Simulation summary

HgZn3S2Se2 [C2, monoclinic]
functional: PBEsol
ΔE_f: -0.59 eV/atom

Cd8TeSe4S3 [P3m1, trigonal]
functional: PBEsol
ΔE_f: -0.55 eV/atom

Au2Ti [I4/mmm, tetragonal]
functional: PBEsol
ΔE_f: -0.49 eV/atom

Zn2Cd3S5 [Cm, monoclinic]
functional: PET-OMat-S (machine-learned potential)
ΔE_f: -0.70 eV/atom